Computed values

We ran DFT-PBE on InAl4AsSb4 (space group #160) and found that its energy of formation is -0.18 eV/atom. We ran PBE+D3(BJ) on ordered MoS1.5Se0.5 (space group #164) (+4.5% shear deformation between [1-100] and [11-20]) and found that its mean distance to the nearest neighbour is 2.405 Å, its shortest distance from Mo to its first shell of neighbours is 2.382 Å and its longest distance from Mo to its first shell of neighbours is 2.532 Å. We ran DFT-PBEsol on a two-dimensional structure of SnS2 (tin disulfide) and found that its lowest optical phonon at the zone centre (negative if imaginary) is 193.8 cm⁻¹. We ran DFT-PBEsol on a two-dimensional structure of CrMoO6 (in-plane strain: +1%, biaxial) and found that its mean electron mass is 0.99 m_e. We ran DFT-PBEsol on CSiO4 (space group #109) (under uniaxial strain of +2.4% in the [110] direction) and found that its volume is 9.5 Å³/atom. When WAs2O7 (space group #14) ((010) plane strained biaxially by +1.6%) is calculated with DFT-PBE, the mean electron mass is 1.02 m_e. We ran DFT-r2SCAN on TaNb7C4N4 (space group #5) ((001) plane strained biaxially by +2.4%) and found that its volume is 11.5 Å³/atom. When BaSrZr2O6 (space group #123) is calculated with DFT-PBEsol (remark: doubtful), the hole mass (harmonic mean over directions) is 1.232 m_e.